formula; symmetry; functional; remark; heat of formation [eV per atom]
FeSnPb2O6; R3; r2SCAN+rVV10; -; -1.48
PdNiP; P4/nmm; HSE06; doubtful: it includes the strain energy of another functional's geometry; -0.54
CaCdOS; Pmm2; r²SCAN; -; -1.86
MgAu2Ga; P63/mmc; r2SCAN+SOC; doubtful: it includes the strain energy of another functional's geometry; -0.46